| Crystal | Symmetry | Functional | D_calc [g/cm³] | Decomposition energy ΔEd (compound minus competing phases) [meV/atom] | Cohesive energy [eV per atom] |
|---|---|---|---|---|---|
| LiPbI3 (lithium lead iodide) | R-3 | r²SCAN+rVV10 | 5.37 | 30 | 2.77 |